{"compound": "Al2V4O9", "space_group": "C2/c", "method": "r2SCAN+U", "largest spin moment within a sphere [μB]": 1.51, "best other order less best altermagnet [meV per magnetic atom]": -5.4}
{"compound": "Ba3CeInS6", "space_group": "R-3c", "method": "r2SCAN+rVV10", "largest spin moment within a sphere [μB]": 0.99}
{"compound": "Ba4MnSb3O12", "space_group": "Im-3m", "method": "r2SCAN+U", "largest spin moment within a sphere [μB]": 4.20}
{"compound": "MnPd3Cu2", "space_group": "Cmmm", "method": "r2SCAN", "largest spin moment within a sphere [μB]": 4.10}
{"compound": "magnesium cobalt pyrophosphate (MgCoP2O7)", "space_group": "P21/c", "method": "r2SCAN+U", "largest spin moment within a sphere [μB]": 2.64, "mean spin splitting in the top 1 eV of filled states [eV]": 0.014, "mean spin splitting in the bottom 1 eV of empty states [eV]": 0.002, "best other order less best altermagnet [meV per magnetic atom]": -0.1}
{"compound": "YMgCo", "space_group": "C2/m", "method": "r2SCAN", "largest spin moment within a sphere [μB]": 1.47}
{"compound": "KGdSiS4", "space_group": "P21", "method": "r2SCAN+rVV10", "largest spin moment within a sphere [μB]": 6.98, "mean spin splitting in the top 1 eV of filled states [eV]": 0.010, "mean spin splitting in the bottom 1 eV of empty states [eV]": 0.004, "best other order less best altermagnet [meV per magnetic atom]": 0.0}
{"compound": "Ce2Rh3Si5", "space_group": "Ibam", "method": "r2SCAN", "largest spin moment within a sphere [μB]": 0.70, "best other order less best altermagnet [meV per magnetic atom]": -8.7}